monoclinic InAlGa2As2Sb2 in Pm, #6; PBEsol; ΔH_f: -0.2 eV/atom